Calculated properties

According to PBEsol, the (10-10) surface of Zr6Ga2Al in P-62m (19.5 Å film) has a D(E) averaged from about 0.2 eV below to about 0.2 eV above EF of 1.351 states/eV per atom.
At the r2SCAN level, the (11-20) surface of palladium nickel silicide PdNi2Si4 in No. 166 (thickness t = 9.1 Å) shows a D(E) averaged from about 0.2 eV below to about 0.2 eV above EF of 0.291 states/eV per atom.
At the HSEsol+SOC level, Ta5Ru in P4/mmm shows a D(E) averaged from about 0.2 eV below to about 0.2 eV above EF of 0.587 states/eV per atom.
At the HLE17 level, Ta4Ir in I4/m shows a D(E) averaged from about 0.2 eV below to about 0.2 eV above EF of 0.650 states/eV per atom.